DFT results

1. tungsten carbide (P-6m2, #187), Br diffusing interstitially, resting configuration: Br on an C site, C pushed out, highest-energy saddle for in-plane (001) diffusion, Br bonded to 3 C and 6 W, C atoms shifted from lattice positions: r²SCAN Br LVM energy (lowest of 3 modes, fixed host) 32 meV, ħω_2 of Br in the frozen host (ω1 ≤ ω2 ≤ ω3) 34 meV, highest of the three localised-mode energies of bromine (frozen host) 49 meV
2. Ni (Fm-3m), Br migration by the interstitial mechanism, ferromagnetic, at the highest saddle for diffusion in three dimensions, Br next to 4 Ni: RPBE lower local-mode energy ħω_⊥ of bromine transverse to the path (frozen host) 35 meV, higher vibrational energy ħω of Br perpendicular to the migration path (host atoms fixed) 35 meV
3. pentatitanium trisilicide (P63/mcm, #193), Br diffusing interstitially, at the energy maximum along the 3D migration pathway, 2 Si and 6 Ti around Br, host Si pushed off regular sites: r²SCAN Br LVM energy (lowest of 3 modes, fixed host) 23 meV, ħω_2 of Br in the frozen host (ω1 ≤ ω2 ≤ ω3) 27 meV, highest of the three localised-mode energies of bromine (frozen host) 31 meV